Computed values

Crystal; Space group; Theory; Volume per atom [Å^3/atom]
Ga2RuO5; C2/c; r²SCAN; 10
Li6Ni3Fe5CrO15; P-1; HSE06; 9
Ta₅C₃; P2/m, No. 10; r²SCAN; 13
Sc₂ZrFe; Cmcm, No. 63; GGA-PBEsol; 19